Simulation summary

At the r2SCAN meta-GGA level, NbBe12 (I4/mmm, #139) shows a shortest Be–Be distance of 2.09 angstrom and a minimum niobium–beryllium bond distance d_min of 2.58 angstrom.

At the r²SCAN+U level, Tl2NpO2F4 (C2/m) shows a mean Tl Bader volume of 27.8 Å3, a mean Np Bader volume of 14.3 Å3, a mean O Bader volume of 15.6 Å3 and a mean F Bader volume of 14.9 Å3.